Computed values

Compound  System  Theory  Remark  Cation interlayer relaxation Δd_7,8 vs. bulk (counted from the P+ surface) [%]
a free-standing (011) film of 8 cation layers cut from polar orthorhombic (Pca21) Hf0.5Zr0.5O2  polar axis c, Hf and Zr in alternate planes, with 1 HCl taken up on each face per 37 Å² cell  r2SCAN+rVV10  not checked against measurements; it may have no barrier to the lower form; only metastable  -11.4
substrate-free ZrO2 film with a thickness of 8 cation layers, cut parallel to the (101) plane of the polar Pca21 crystal  polar axis c, with 1 × (F⁻ added on the positive face and H⁺ added on the negative face) per 37 Å² cell  r2SCAN+rVV10  not checked against measurements  -10.4
a free-standing (011) film of 8 cation layers cut from polar orthorhombic (Pca21) HfO2  polar axis c, with 1 × (3 O replaced by 2 N) on each face per 37 Å² cell  r2SCAN+rVV10  not checked against measurements  -7.6